First-principles data

PET-MAD-S 1.6 (machine-learned potential) run on VPbO3Cl (Pnma), (001)-oriented surface, 10.7 Å film finished: surface energy = 0.3 J/m2
BEEF-vdW run on Ge4C (C2/m), (110)-oriented surface, 14.4 Å film finished: ionization energy = 4.6 eV
DFT (r2SCAN) run on AlZn2AgSc4 (R-3m), (10-10)-oriented surface, 4.1 Å film finished: surface energy = 1.5 J/m2
DFT (r2SCAN) run on TiAl2 (I41/amd), Sn substituting for Ti, 1 in 8 finished: lattice constant a = 3.977 Å, lattice constant c = 24.51 Å, mean distance from the doped site to its 12 nearest neighbours = 2.892 Å, change in volume per atom = 2.825 %
DFT-PBEsol run on Ca4Sr2Ba (P3m1), (11-20)-oriented surface, 4.0 Å film finished: work function = 2.6 eV
PBEsol+DMFT run on tetragonal MoSrO4, Pd_Mo, 1 in 4 finished: largest lasting moment of a d shell in the paramagnet = 0.048 μB, largest instantaneous moment of a d shell = 1.300 μB
hybrid DFT (HSE06) run on VTi2O5 (C2/c), Hf_Ti, 1 in 8 finished: computed widest gap near the Fermi level = 0.531 eV, computed gap between filled and empty levels = 0.531 eV, net spin moment of the cell = 12 μB, largest spin moment on one atom = 2.133 μB
DFT (r2SCAN) run on Na3LiTi4Ir4Sn4 (P-43m) finished: onset of strong absorption (10 per μm) = 1.705 eV, reflectance at 589 nm = 58.46 %, refractive index at 589 nm = 6.028, extinction coefficient at 589 nm = 2.941, refractive index at 193 nm = 1.828, extinction coefficient at 193 nm = 2.229